First-principles data

With r2SCAN+rVV10, we obtain for the etch step (*O)SiF3 + H2O(g) → *OH + SiF3(OH)(g) (H2O breaking the last Si-O back bond; once the site has reacted with 2 HF) on amorphous SiO2 surface bearing 1.4 free OH groups per square nanometer (initial d(Si-F) = 1.56, 1.57, 1.58 Å and d(Si-O) = 1.59 Å at the reacting Si, 1.59 Å bond broken, cell area 1.45 nm²) (remark: one patch of a glass that a learned potential made; one site of one small amorphous model; the surface is metastable, as it has a lower form) a highest occupied level of the slab (before the step, relative to vacuum) of -8.31 eV, a lowest unoccupied level of the slab (before the step, relative to vacuum) of -2.38 eV and a change in the cell's outward dipole (at the transition state, from the surface before the step) of -0.05 e Å.